First-principles data

Compound  Symmetry  Case  Method  Remark  Result
Cl-terminated Si(100)-(2×1) (one Cl per dimer atom)  -  one impact of a neutral 50 eV Ar atom, incident at 55° from the normal, on a line that passes 1.76 Å from Cl 1.9 Å above the top and 0.50 Å from Cl 1.9 Å above the top, slab at 0 K  r2SCAN molecular dynamics  one trajectory, not a mean  greatest depth of the Ar (below the host's highest atom, negative above it) -2.76 Å; closest approach of the projectile to any Cl atom 1.43 Å; closest approach of the projectile to any Si atom 2.93 Å; greatest recoil energy of any of the slab's Si atoms 11.48 eV; greatest recoil energy of any of the slab's Cl atoms 35.24 eV
o-HfO2  Pca21  C substituting for Hf  HSE06  -  distance from the C atom to its nearest neighbour, O (charge -4) 1.29 Å; displacement of the C atom from the lattice site (charge -4) 2.02 Å
amorphous Zr2Al2O7 network  -  reaction Al-O + NH3 → Al-NH2 + H-O of one molecule with one Al-O bond, single site picked for low TS energy, d(Al–O) = 1.85 Å, attacked Al coordination 5 O, leaving O coordination 1 Al + 3 Zr, angles to the bond at that O = 91°, 101°, 110°  r2SCAN+rVV10  a learned potential made the glass  zero-point correction to the energy of the molecule beside the bond before it reacts (relative to the free gas and the empty glass) 0.17 eV
a-SiO2 surface, F surface density 4.1 nm⁻²  -  reaction Si* + F* + SiCl4(g) → SiCl* + SiFCl3(g) at a top Si atom (originally bonded to 3 O and 1 F), lateral cell area of 1.45 nm²  ωB97M-V//r2SCAN+rVV10  not checked against measurements; one patch of a glass that a learned potential made  reaction energy of the ligand's uptake 0.02 eV
gaseous GeH2(GeH3)  -  name: (germyl)dihydridogermanium  B2GP-PLYP-D3(BJ)//ωB97X-D3(BJ)  not checked against measurements  vertical ionization energy 8.12 eV; adiabatic ionization energy 7.37 eV; vertical electron affinity 1.19 eV; adiabatic electron affinity 1.99 eV; anion vertical detachment energy 2.68 eV
clean Mo(110)  -  surface Mo atom (bonded to 10 Mo, and to O of the adsorbate; 0.1 Å above the adsorbate-free surface's top heavy atom; one of 3 alike) beside intact adsorbed acetic acid, coverage 0.89 × 10¹⁴ cm⁻²  r2SCAN ΔSCF on r2SCAN+rVV10 geometries  -  core-level Mo 3d5/2 binding energy (from the Fermi level, calibrated to one measured line) 227.85 eV; core-level Mo 3d5/2 binding-energy shift (relative to the substrate's own line) -0.04 eV; initial-state part of the Mo 3d5/2 shift (relative to the substrate's own line) 0.09 eV; final-state (screening) part of the Mo 3d5/2 shift (relative to the substrate's own line) -0.13 eV
e + BaI → Ba+ + I- + e (ion-pair production, gas phase)  -  -  CCSD(T)//ωB97X-D3(BJ)  not checked against measurements; the neutral has a lower form  thermochemical threshold energy at 0 K 5.34 eV
polar orthorhombic (Pca21) Hf0.5Zr0.5O2 with Ca on 3.12% of the cation sites and compensating vacancies on 1.56% of the O sites  -  (001) film at +1% biaxial strain, one quasi-random Zr16Hf15CaO63 cell  r2SCAN+rVV10  -  volume per cation site 34.15 Å³; mean polar displacement of the anions from their fluorite sites 0.266 Å; mean in-plane stress (positive if tensile) 4.4 GPa